Simulation summary

At the r2SCAN with spin–orbit coupling level, CB electrons in B-type scandia shows a S (300 K, doping 1e+18 cm⁻³) of -621 μV/K, a S (300 K, doping 1e+19 cm⁻³) of -424 μV/K, a S (300 K, doping 1e+20 cm⁻³) of -238 μV/K and a S (300 K, doping 1e+21 cm⁻³) of -106 μV/K.